Simulation summary

* Cs2SnCl4I2 (I4/mmm): MACE-MPA-0 (machine-learned potential) C44 5.71 GPa, Poisson's ratio (Hill) 0.257, speed of sound (longitudinal, polycrystalline) 1.968 km s⁻¹, polycrystalline shear wave velocity 1.125 km s⁻¹, Debye temperature ΘD from the average sound velocity 109.6 K